DFT results

rev-vdW-DF2 run on solid Ru(C5Me5)(C5H7N2) (C5H7N2 has SMILES Cc1cc(C)[n-]n1), molecular solid, space group P212121, 4 formula units in the primitive cell (remark: this method missed its lab check on differences between like compounds; this functional's sublimation energies depend on the pseudopotentials) finished: energy of sublimation in the static-lattice approximation = 122.1 kJ mol⁻¹, ΔH_sub(298 K) = 115.5 kJ mol⁻¹, E_coh (relative to isolated molecules at the in-crystal geometry) = 128.8 kJ mol⁻¹, ΔE_intra (crystal conformation → relaxed gas-phase conformation) = -6.8 kJ mol⁻¹
PBE0-D4//rev-vdW-DF2 run on solid Ga(iPr-amd)2Cl, molecular crystal, space group C2/c, 2 formula units per primitive cell (remark: the same calculation in rev-vdW-DF2 missed its lab check on differences between like compounds) finished: energy of sublimation in the static-lattice approximation = 123.8 kJ mol⁻¹, latent heat of sublimation at 298 K, estimated by subtracting 2RT from the static energy = 118.9 kJ mol⁻¹, static sublimation energy (D4 dispersion term only) = 136.2 kJ mol⁻¹
rev-vdW-DF2 run on solid Mo(C8H12Ge)(CO)3 (C8H12Ge has SMILES [CH2-][Ge]([CH3])([CH3])[c]1cc[cH-]c1), molecular crystal in the P-1 structure, primitive cell of 4 formula units (remark: this method missed its lab check on differences between like compounds; this functional's sublimation energies depend on the pseudopotentials) finished: energy of sublimation in the static-lattice approximation = 100.6 kJ mol⁻¹, latent heat of sublimation at 298 K, estimated by subtracting 2RT from the static energy = 95.7 kJ mol⁻¹, E_coh (relative to isolated molecules at the in-crystal geometry) = 103.2 kJ mol⁻¹, ΔE_intra (crystal conformation → relaxed gas-phase conformation) = -2.6 kJ mol⁻¹
rev-vdW-DF2 run on sublimation Hf2(C5H12N3)6Cl2(s) → Hf2(C5H12N3)6Cl2(g) (C5H12N3 has SMILES CN(C)C(=[N-])N(C)C), P-1 molecular crystal with 1 formula unit in the primitive unit cell (remark: this method missed its lab check on differences between like compounds; this functional's sublimation energies depend on the pseudopotentials) finished: energy of sublimation in the static-lattice approximation = 252.4 kJ mol⁻¹, latent heat of sublimation at 298 K, estimated by subtracting 2RT from the static energy = 247.4 kJ mol⁻¹, E_coh (relative to isolated molecules at the in-crystal geometry) = 264.4 kJ mol⁻¹, ΔE_intra (crystal conformation → relaxed gas-phase conformation) = -12.0 kJ mol⁻¹
PBE0-D4//rev-vdW-DF2 run on solid C24H54O3Si3 (SMILES CC(C)(C)[Si]1(C(C)(C)C)O[Si](C(C)(C)C)(C(C)(C)C)O[Si](C(C)(C)C)(C(C)(C)C)O1), molecular crystal in the R-3c structure, primitive cell of 2 formula units (remark: the same calculation in rev-vdW-DF2 missed its lab check on differences between like compounds) finished: energy of sublimation in the static-lattice approximation = 119.7 kJ mol⁻¹, latent heat of sublimation at 298 K, estimated by subtracting 2RT from the static energy = 114.7 kJ mol⁻¹, static sublimation energy (D4 dispersion term only) = 146.8 kJ mol⁻¹
r2SCAN+rVV10//rev-vdW-DF2 run on solid Ce(C5HMe4)3 (C5HMe4 has SMILES Cc1c(C)c(C)[cH-]c1C), molecular crystal in the R-3 structure, primitive cell of 2 formula units (remark: the same calculation in rev-vdW-DF2 missed its lab check on differences between like compounds) finished: energy of sublimation in the static-lattice approximation = 160.7 kJ mol⁻¹, ΔH_sub(298 K) = 156.5 kJ mol⁻¹
PBE0-D4//rev-vdW-DF2 run on the sublimation Al2(NHtBu)2Cl4(s) → Al2(NHtBu)2Cl4(g), molecular crystal, space group P21/c, 2 formula units per primitive cell, hypothetical packing copied from the Ga analogue (remark: the same calculation in rev-vdW-DF2 missed its lab check on differences between like compounds) finished: energy of sublimation in the static-lattice approximation = 106.6 kJ mol⁻¹, ΔH_sub(298 K) = 102.7 kJ mol⁻¹, static sublimation energy (D4 dispersion term only) = 108.9 kJ mol⁻¹
r2SCAN+rVV10//rev-vdW-DF2 run on solid In(iPr-amd)3, molecular crystal, space group R3, 1 formula unit per primitive cell, an ordered model of a disordered crystal (remark: the same calculation in rev-vdW-DF2 missed its lab check on differences between like compounds) finished: energy of sublimation in the static-lattice approximation = 143.3 kJ mol⁻¹, ΔH_sub(298 K) = 140.5 kJ mol⁻¹